Simulation summary

PBEsol gives K3Ag3Bi2 in R-3m a ΔHf of -0.24 eV per atom.
r2SCAN predicts that monoclinic Mg4TaNbN6 in C2 has an electron effective mass m* of 0.43 m_e.
PET-OMAD-S (machine-learned potential) predicts that monoclinic CaMgCdSb2 in Cm has a bulk modulus B0 of 42 GPa.
r2SCAN+rVV10 gives monoclinic BaZnH2O2At2 in Cm a computed band-gap energy of 2.54 eV.
PBEsol predicts that cubic CsKRbIrH6 in F-43m has an average volume per atom of 16.2 Å³/atom.
r2SCAN gives orthorhombic Ti3GaC in Cmcm (-1.6% [001] uniaxial strain) a mean density of states in a window of roughly ±0.2 eV centred on EF of 0.616 states/eV per atom, a strain energy of 3.487 meV per atom and a stress along the uniaxial loading direction (positive for tension) of -5.037 GPa.
HSE06 predicts that orthorhombic BaSrGa4S4Se4 in C222 (P = 4 GPa) has a computed smallest valence-to-conduction band gap at the same k-point of 3.301 eV.
LDA gives hexagonal CsY2TlTe4 in P-6m2 a lowest q = 0 optical phonon frequency ν_opt (minus sign if imaginary) of 34.29 cm-1.
SevenNet-0 (machine-learned potential) predicts that rhombohedral NaRhF6 in R-3 (biaxially strained by -1.6% in the (0001) plane) (remark: doubtful: it relaxed to a cell whose proportions differ from the given one's by over 8%) has an average volume per atom of 15.6 Å³/atom.
PBEsol gives rutile GeO2 in P42/mnm (+0.8% uniaxial strain along [110]) a strain energy of 0.680 meV per atom and a stress along the uniaxial loading direction (positive for tension) of 3.187 GPa.
PBEsol predicts that delafossite ScCuO2 in R-3m (-3.6% uniaxial strain along [0001]) has a strain energy of 16.11 meV per atom and a stress along the uniaxial loading direction (positive for tension) of -10.97 GPa.
LAK predicts that double perovskite Cs2NaLuBr6 (remark: doubtful: it includes the strain energy of another functional's geometry) has a ΔHf of -2.22 eV per atom.
HSE06@PBE gives Rb2HgO2 in I4/mmm a computed band-gap energy of 3.67 eV.
r2SCAN predicts that monoclinic SrTiNb2O8 in C2/m has a hole conductivity effective mass (directional harmonic mean) of 1.903 m_e.
PBEsol gives hexagonal Ti2V3CN4 in P-6m2 a bulk modulus B0 of 306 GPa.
PBEsol gives tetragonal Li2Be2PSb in P4mm a ΔHf of -0.36 eV per atom.
r2SCAN gives tetragonal Ti2HfGa5 in I4mm an average volume per atom of 16.3 Å³/atom.
HSE06 gives B3P2Sb in P3m1 (+0.75% biaxial strain in the (0001) plane) a computed smallest valence-to-conduction band gap at the same k-point of 2.213 eV.
PET-OMAD-S (machine-learned potential) predicts that trigonal CdZn2Se2Te in P3m1 has a lowest q = 0 optical phonon frequency ν_opt (minus sign if imaginary) of 34.20 cm-1.
TASK predicts that MgInAlO4 in R3m (+2% uniaxial strain along [0001], other dimensions held) has a computed smallest valence-to-conduction band gap at the same k-point of 4.470 eV.
HISS predicts that cubic CsGaH4 in F-43m has a computed smallest valence-to-conduction band gap at the same k-point of 6.328 eV.
HSEsol predicts that Y2ZnAl in Fm-3m has a mean density of states in a window of roughly ±0.2 eV centred on EF of 0.421 states/eV per atom and a mean carrier speed at the Fermi energy of 5.167 10⁵ m/s.
PBEsol gives trigonal Mg2Hg2SSe3 in P3m1 a bulk modulus B0 of 51 GPa.
rev-vdW-DF2 predicts that monoclinic SiC2O4 in C2/c (remark: doubtful: it includes the strain energy of another functional's geometry) has a ΔHf of -1.19 eV per atom.
r2SCAN predicts that V5Cr3 in R32 has an average volume per atom of 12.7 Å³/atom.
PBEsol gives tetragonal VAu in P4/nmm (P = 8 GPa) a mean density of states in a window of roughly ±0.2 eV centred on EF of 1.157 states/eV per atom, a mean carrier speed at the Fermi energy of 2.380 10⁵ m/s, a spin polarization around the Fermi energy of 9.83 % and a highest spin moment of any atom of 0.300 μB.
MACE-MPA-0+D3(BJ) (machine-learned potential) predicts that In2Ga3P3As2 in R3m (+1.5% biaxial strain in the (11-20) plane) has a lowest q = 0 optical phonon frequency ν_opt (minus sign if imaginary) of 38.38 cm-1.
r2SCAN gives CuSc2O in R3m (-1.5% biaxial strain in the (0001) plane) a length of lattice vector a of 3.120 Å, a c of 20.34 Å, a mass density of 4.926 g/cm³, an average nearest-neighbor distance ⟨dNN⟩ of 2.356 Å, a shortest bond length from Sc to its first coordination sphere of 2.214 Å and a maximum first-shell bond length around scandium of 2.288 Å.
PBEsol predicts that tetragonal TiRh2Li in P4/mmm has a C13 of 92.71 GPa, a C33 of 245.6 GPa, a C44 of 59.02 GPa, a polarization-averaged intraband plasma energy of 5.528 eV, a Drude plasma frequency for light polarized in the basal plane of 5.501 eV and an unscreened plasma frequency along c of 5.582 eV.
rVV10 predicts that PtN2O2 in R-3m (remark: doubtful: it relaxed to a cell whose proportions differ from the given one's by over 8%; without LO-TO splitting) has a highest-frequency Γ mode without LO–TO splitting of 2414 cm-1.
OFR2 predicts that rhombohedral BaLa2HfO6 in R3 has a ΔHf of -3.42 eV per atom.
r2SCAN+D4 gives aluminium arsenide (AlAs) (biaxially strained by -2% in the (111) plane) a lowest q = 0 optical phonon frequency ν_opt (minus sign if imaginary) of 370.6 cm-1, a mean high-frequency relative permittivity of 8.094, a n_avg (long-wavelength limit, mean over directions) of 2.845 and a refractive index difference ne − no of 0.040. When unstrained AlAs (sphalerite, F-43m) is measured, the refractive index is 3.2 (at 540 nm). When unstrained AlAs (zincblende, F-43m) is measured, the electronic permittivity is 8.16.